DFT results

crystal & system & method & remark & result \\
\hline
t-ZrO$_2$ (001) slab in vacuum (P42/nmc, 4 cation layers) & bare slab, lateral cell dimensions optimized, areas based on the original cut, indices in the 3.6 × 3.6 × 5.2 Å basis & HSE06 on r2SCAN+rVV10 geometries & not checked against measurements; the film left that phase as it relaxed, and what it became depends on the search; the k-mesh can miss a band edge & IP (average of both sides) 9.17 eV; mean of the top- and bottom-surface EAs 3.50 eV; computed band gap (counting any surface states) 5.67 eV \\
a free-standing (001) film of 8 cation layers cut from tetragonal (P42/nmc) Hf0.5Zr0.5O2 & indexed on a 3.6 × 3.6 × 5.2 Å cell, Hf and Zr in alternate planes, with 2 × (O replaced by 2 F) on each face per 26 Å² cell & one-shot HSE06 on r2SCAN+rVV10 orbitals and geometries & not checked against measurements; the film left that phase as it relaxed, and what it became depends on the search; the k-mesh can miss a band edge & IP (average of both sides) 9.35 eV; mean of the top- and bottom-surface EAs 3.41 eV; computed band gap (counting any surface states) 5.94 eV \\
isolated slab with 8 metal-atom layers built from bulk ferroelectric Pca21 HfO$_2$ in the (100) orientation & top and bottom surfaces each with 2 adsorbed H$_2$O per 25 Å² cell, polar direction c & one-shot HSE06 on r2SCAN+rVV10 orbitals and geometries & this method missed its lab check; sensitive to the arrangement of H; the k-mesh can miss a band edge & average bulk-referenced IP of the two surfaces 7.00 eV \\